DFT results

TaSi2 on AlGaAs2(001) was studied in r2SCAN, where its specific interfacial energy equals 1.64 J/m2. Ru2Si on Si(111), with segregated In was studied in r2SCAN, where its specific interfacial energy equals 0.29 J/m2. Within r2SCAN, TiRe deposited on GaSb(110) is found to have a specific interfacial energy of 0.35 J/m2. YGa2 deposited on N-terminated diamond(111) was studied in r2SCAN, where its specific interfacial energy equals 3.92 J/m2.